Simulation summary

We ran r²SCAN on layered hexagonal (held flat) AlN with Zn on 16.7% of the cation sites and Hf on 16.7% of the cation sites (clamped to the wurtzite phase's (0001) plane at -1% biaxial strain, one quasi-random Al32Zn8Hf8N48 cell) (remark: the same calculation in HSE06 missed its lab check) and found that its calculated bandgap energy (counting any defect levels) is 1.53 eV.
We ran HSE06 on r2SCAN+rVV10 geometries on vacancy-compensated Ca-doped Hf0.5Zr0.5O2 in the antipolar Pbca structure, 6.25% Ca on cation sites, 3.12% V_O on O sites (εxx = εyy = +2% referred to the polar phase's (111) plane, this phase's own lowest-energy orientation, one SQS realization, Hf15Zr15Ca2O62) (remark: not checked against measurements) and found that its calculated bandgap energy (counting any defect levels) is 5.25 eV.